{"compound": "MoSSe/Bi2Te3 van der Waals heterostructure", "method": "HSE06 with r²SCAN's spin-orbit shift", "theoretical Eg(MoSSe) [eV]": 1.94}